Computed values

Compound & Case & Method & Remark & Initial-state contribution to the In 1s binding energy shift from the average over In atoms in the defect-free film [eV] & In 1s BE shift (initial state only, same atom, defective minus pristine) [eV] \\
\hline
non-crystalline In-Ga oxide of metal composition In:Ga = 2:1 & In atom (bonded to 6 O; 3.24 Å from the defect) at an O vacancy holding one H (charge +1; as H on metal; the missing O was bonded to 2 In and 1 Ga; nearest metals In at 1.9 Å, Ga at 2.0 Å, In at 2.5 Å, In at 3.4 Å and In at 3.4 Å) & DFT (r2SCAN) & not checked against measurements; a learned potential made the glass; without the cell's charged background, about 0.2 eV higher per unit of positive charge; with the core hole its sign may differ & -0.18 & 0.10 \\
amorphous 2:1:3 indium-gallium-zinc oxide & In atom (bonded to 4 O; to 5 O without the defect; 2.75 Å from the defect) at an O vacancy (charge 0; the missing O was bonded to 2 In, 1 Ga and 1 Zn; nearest metals In at 1.7 Å, Zn at 1.9 Å, Ga at 2.1 Å, In at 2.7 Å and Zn at 3.7 Å) & DFT (r2SCAN) & not checked against measurements; a learned potential made the glass; with the core hole its sign may differ & 0.31 & 0.07 \\
non-crystalline In-Ga oxide of metal composition In:Ga = 3:1 & In atom (bonded to 5 O; 2.40 Å from the defect) at an O vacancy with one H 3.2 Å away (charge -1; as H on metal; the missing O was bonded to 4 In; the metals nearest to the vacant site are In at 1.8 Å, In at 1.8 Å, In at 2.4 Å, In at 3.8 Å and In at 3.8 Å) & DFT (r2SCAN) & not checked against measurements; a learned potential made the glass; metals trap two of the electrons, and in HSE06 such forms are almost never as stable as charge +1; without the cell's charged background, about 0.2 eV higher per unit of positive charge; with the core hole its sign may differ & -0.41 & -0.15 \\
amorphous In-Ga oxide (In:Ga = 1:5) & In atom (bonded to 6 O; to 5 O without the defect; 2.57 Å from the defect) at interstitial H (charge +1; as a hydroxyl; nearest metals Ga at 2.5 Å, In at 2.6 Å, Ga at 2.6 Å, In at 2.6 Å and Ga at 2.7 Å) & DFT (r2SCAN) & not checked against measurements; a learned potential made the glass; without the cell's charged background, about 0.2 eV higher per unit of positive charge; with the core hole its sign may differ & 0.12 & 0.21 \\